Computed values

- CuSbCl4 [P2/m, monoclinic]: r2SCAN meta-GGA (remark: doubtful: it includes the strain energy of another functional's geometry) heat of formation -0.76 eV/atom
- La-Ga compound LaGa6 [Pm-3m, cubic]: r2SCAN+rVV10 atomic volume 27.8 Å^3/atom
- Cu-Co-Pt-Ni compound CuCoPtNi [Pmmm, orthorhombic]: PET-OMat-S (machine-learned potential) Voigt–Reuss–Hill shear modulus 73.70 GPa, Hill-averaged Young's modulus 193.5 GPa, Poisson's ratio ν_H in the Hill approximation 0.313, polycrystalline longitudinal sound velocity 4.636 km/s, polycrystalline transverse sound velocity 2.421 km/s, Θ_D (elastic) 348.2 K
- TaVO5 (tantalum vanadium oxide) [I4mm, tetragonal]: DFT (PBE) (remark: doubtful: the gap is so narrow that the bands may be crossed or inverted) calculated direct band gap 0.103 eV
- LaGd3O6 (lanthanum gadolinium oxide) [Pm, monoclinic]: r2SCAN meta-GGA (remark: doubtful) m_e* 2.12 m_e
- α-lithium aluminate, +2% (0001) biaxial strain: DFT (PBEsol) calculated direct band gap 5.683 eV
- SiGe [P3m1, trigonal], pressurized to 1 GPa: GFN1-xTB (tight binding) atomic volume 22.8 Å^3/atom
- InAlPAs [R3m, rhombohedral]: HSE06 hybrid DFT calculated VBM–CBM gap 1.56 eV
- skutterudite NiSb3: SevenNet-0 (machine-learned potential) Voigt–Reuss–Hill shear modulus 15.73 GPa, Hill-averaged Young's modulus 44.13 GPa, c11 106.0 GPa, c12 60.73 GPa, c44 12.29 GPa, Poisson's ratio ν_H in the Hill approximation 0.403
- LaCr2BO6 [R32, rhombohedral]: HSE06 hybrid DFT magnetic moment per atom 0.00 Bohr magnetons per atom
- Li3As2SbO6 [C2/m, monoclinic]: MACE-MPA-0 (machine-learned potential) (remark: without LO-TO splitting) top zone-centre optical mode 496 cm^-1
- Ba2TiZrO6 (barium titanium zirconium oxide) [P4/mmm, tetragonal], uniaxial strain ∥ [100]: -1%: r2SCAN meta-GGA strain energy 1.190 meV per atom, σ (uniaxial, tension positive) -2.771 GPa